Computed values

crystal & space group & functional & result \\
\hline
TaNbSe5 & P2/m & DFT (PBEsol) & Ta–neighbour distance averaged over the 5 closest atoms 2.477 Å \\
TaNbO5 & P2/m & DFT (PBEsol) & Ta–neighbour distance averaged over the 5 closest atoms 1.919 Å \\
monoclinic NbO$_{10}$Ta$_{2}$V & #6 & DFT (PBEsol) & Ta–neighbour distance averaged over the 5 closest atoms 1.926 Å \\
monoclinic ordered Ta$_{0.5}$Nb$_{0.5}$VO$_{5}$ & #6 & DFT (r2SCAN) & Ta–neighbour distance averaged over the 5 closest atoms 1.935 Å; V–neighbour distance averaged over the 5 closest atoms 1.809 Å \\